Computed values

Task: estimate the HSE06@PBE result for an ultrathin sheet of TlGeF3 [No. 11] (1L).
Answer: calculated minimum vertical band gap 5.511 eV

Q: What does r²SCAN give for MgSiN2 [No. 156]?
A: The calculated bandgap is 2.16 eV.
Measurements on MgSiN2 (Pna21) find a band gap of 5.6 eV (X-ray emission and absorption).

Q: What does GGA-PBEsol give for a film, in (100) orientation, of WO2 (about 10 Å thick, with selenium in place of the outermost oxygen)?
A: The calculated bandgap is 0.00 eV.

Q: What does PET-OMat-S+D3(BJ) (machine-learned potential) give for a sheet of Ga4Se3S [Cm] (2 layers)?
A: The cleaving energy is 0.31 J/m².

Task: estimate the GGA-PBEsol result for Al3As2Sb [No. 119].
Answer: calculated bandgap 1.10 eV

Q: What does r2SCAN+D4 give for a (11-20)-oriented ordered InP0.5As0.5 surface [No. 160] (film thickness 10.6 Å)?
A: The calculated minimum vertical band gap is 1.245 eV.

Task: estimate the SCC-DFTB+LJ (tight binding) result for a neutral H_i center in C [No. 69] (24-atom supercell) (remark: doubtful).
Answer: net spin magnetic moment per cell 0.000 Bohr magnetons and largest single-site spin moment (m_max) 0.000 Bohr magnetons

Q: What does PBE+D3 give for a (001)-oriented rutile GeO2 surface [No. 136] (film thickness 7.3 Å) (remark: doubtful: it includes the strain energy of another functional's geometry)?
A: The E_surf is 2.29 J/m².

Q: What does LDA give for a neutral V_H center in LiH [No. 225] (54-atom host supercell, Li-rich regime)?
A: The defect formation enthalpy ΔHf is 0.64 eV.

Q: What does r²SCAN give for a sheet of VCl3 [R-3] (1 layer)?
A: The VBM depth below vacuum is 6.55 eV.

Task: estimate the PET-MAD-S 1.6 (machine-learned potential) result for a (100)-oriented Nb2C surface [No. 62] (film thickness 21.7 Å).
Answer: E_surf 3.21 J/m²

Task: estimate the GGA-PBE result for the (001) facet of ferruccite (NaBF4) (film thickness 10.4 Å).
Answer: VBM depth below vacuum 9.23 eV

Q: What does GGA-PBE give for CoAg3Al6 [No. 156]?
A: The N(E) within ~0.4 eV of EF is 0.242 states/eV per atom.

Q: What does LDA give for a (10-10)-oriented ordered Sc0.5Al0.5N surface [No. 166] (film thickness 4.3 Å)?
A: The VBM depth below vacuum is 3.74 eV.

Q: What does LAK give for a (010)-oriented ordered Ge0.5Si0.5O2 surface [No. 65] (film thickness 12.3 Å) (remark: doubtful: it includes the strain energy of another functional's geometry)?
A: The E_surf is 1.26 J/m².

Q: What does GGA-PBEsol give for a (111)-oriented W surface (film thickness 14.6 Å)?
A: The E_vac − EF is 4.27 eV.
As measured, it has a work function of 4.41 eV (bcc, (111) face).